Computed values

compound, space group, method, ΔEf [eV per atom]
tetragonal CrN2NbW2, P4mm, RPA@r²SCAN, -0.46